Computed values

crystal  method  remark  migration barrier of the pair of substitutional Ta and a vacancy on Rh sites (along [001]) [eV]  migration barrier of the pair of substitutional Ta and a vacancy on Rh sites (along [1-20]) [eV]  migration barrier of the Ta interstitial or interstitialcy (along [001]) [eV]  migration barrier of the Ta interstitial or interstitialcy (along [1-20]) [eV]
GB diffusion of Ta in the Σ5 (210)[001] symmetric tilt GB of fcc Rh  RPBE  the same calculation in r2SCAN missed its lab check  1.09  1.30  1.19  1.48